DFT results

| Formula | Case | Theory | Remark | Result |
|---|---|---|---|---|
| a free-standing (001) film of 6 cation layers cut from polar orthorhombic (Pca21) HfO2 | polar axis c, 1×2 cell, with 2 × (OH⁻ added on the positive face and H⁺ added on the negative face), doped with 2 Dy for Hf and 1 O vacancy per 52 Å² cell, dopants in the outermost cation layer at the polarization's positive face | r2SCAN+rVV10 | not checked against measurements; includes a lasting rearrangement of the host | avg. effective CN of Dy 5.7; mean distance from Dy to its bonded neighbours 2.284 Å; mean Bader charge q_B of dysprosium 2.13 e; closest Dy···Dy contact distance 3.67 Å; min. V_O–Dy spacing 2.45 Å; mean per-bond change in bond vector at large distances from the dopants 0.02 Å |
| gaseous OsMe2 | name: dimethylosmium | ωB97M-V//ωB97X-D3(BJ) | - | ΔE_relax (cation, neutral geometry → cation geometry) -0.07 eV; change in anion energy upon geometry optimization from the neutral structure -0.44 eV |